Computed values

Bi₈SeS₅ (space group C2/m) / rev-vdW-DF2 / DOS near E_F (about ±0.4 eV) 0.211 states/eV per atom
Sc₃WHf₃N₈ (space group R3̄m) / BLYP / DOS near E_F (about ±0.4 eV) 0.293 states/eV per atom